DFT results

Crystal & Space group & Functional & Longitudinal wave speed c$_L$ in a polycrystal [km s⁻¹] & Polycrystalline transverse sound velocity [km s⁻¹] & θ$_D$^el [K] \\
\hline
AsHgLiMg & F$\bar{4}$3m & WC & 3.687 & 1.953 & 245.3 \\